Calculated properties

| compound | symmetry | case | method | remark | result | expt. |
|---|---|---|---|---|---|---|
| trigonal In2AlP2As | P3m1, no. 156 | - | r2SCAN meta-GGA | - | lattice constant a 4.117 Å; lattice constant c 10.12 Å; density 4.398 g/cm³; mean distance to the nearest neighbour 2.479 Å | - |
| monoclinic ordered Ga0.2Al0.8As | Cm, no. 8 | uniaxial strain ε = -3% along [001] | r2SCAN meta-GGA | - | hole mass (harmonic mean over directions) 0.255 m_e; energy relative to the unstrained cell 9.201 meV/atom; uniaxial stress, positive in tension -4.257 GPa | - |
| SnSi3O8 | C2 | - | SevenNet-0 (machine-learned potential) | without LO-TO splitting | highest zone-center phonon frequency 1144 cm-1 | - |
| monoclinic BiSbSTe2 | Pm, no. 6 | - | DFT (PBEsol) | - | computed smallest direct gap 0.266 eV | - |
| hexagonal MnB2 | P6/mmm, no. 191 | ε_biax = +1.6% in the (0001) plane | DFT-LDA | - | density of states within about 0.4 eV of the Fermi level 0.338 states/eV per atom; largest spin moment on one atom 2.008 μB | unstrained MnB2 (P6/mmm): ordered moment = 2.6 μB (for Mn, 77 K) |
| monoclinic LuAlNb2O8 | Cm, no. 8 | - | rSCAN | doubtful: it includes the strain energy of another functional's geometry | formation energy -3.10 eV/atom | - |
| cubic SrZrO3 | - | - | r2SCAN meta-GGA | - | lattice constant a 4.150 Å; density 5.268 g/cm³; mean distance to the nearest neighbour 2.247 Å | a = 4.154 Å (cubic perovskite, high-temperature phase, stable above 1360 K), density = 5.48 g/cm³ (cubic perovskite, pycnometry) |
| trigonal GaAl2Sb3 | P3m1, no. 156 | - | HSE03 | - | computed band gap 1.10 eV | - |
| Cd2ZnSe3 | Imm2 | - | DFT-LDA | - | shear modulus (Hill average) 20.39 GPa; Young's modulus (Hill average) 55.01 GPa; Poisson's ratio (Hill average) 0.349; longitudinal speed of sound in a polycrystal 3.917 km/s; transverse speed of sound in a polycrystal 1.887 km/s | - |
| monoclinic NbMoGe2Si2 | Pm, no. 6 | - | PET-OMat-S (machine-learned potential) | - | volume 15.8 Å³/atom | - |
| tetragonal YNi2Si2 | I4/mmm, no. 139 | under 6 GPa pressure | DFT (PBEsol) | - | density of states within about 0.2 eV of the Fermi level 0.593 states/eV per atom | - |
| hexagonal LiNbBr3 | P63/mmc, no. 194 | - | DFT (PBEsol) | - | density 3.526 g/cm³; mean distance to the nearest neighbour 2.498 Å; lattice constant a 8.261 Å; lattice constant c 5.411 Å; mean distance from the Br site to its first shell of neighbours 2.452 Å | - |